ordered In0.75Ga0.25Se, nanosheet, biaxial strain ε∥ = +1% by DFT (PBE) (remark: doubtful) -> electron affinity χ 4.3 eV
Si2AsP, sheet, -2% biaxial strain in its plane by HSE06@PBE -> electron affinity χ 3.4 eV